Computed values

Calculations on a NbC(100)/FePt(001) stack with r2SCAN+rVV10 yield a work of interfacial separation of 3.41 J m-2, a minimum interfacial distance of 2.03 Å and a Φ(NbC) − Φ(FePt) of -0.791 eV.